Computed values

compound & symmetry & system & method & remark & result \\
\hline
free-standing TiO2(110) thin film (rutile, P42/mnm, 6 cation layers) & - & (2×1) surface supercell, unpassivated, 2 Nd_Ti + 1 V_O per 38 Å², dopants in the top cation layer & LDA on r2SCAN+rVV10 geometries & the same calculation in r2SCAN+rVV10 missed its lab check & segregation energy from the film's middle (negative if favorable) -0.394 eV per Nd \\
TiTaN2 & I41/amd & point defect Ga_Ta, chemically ordered alloy & r2SCAN meta-GGA & not checked against measurements & solution energy (against bulk Ga and bulk Ta) 2.38 eV \\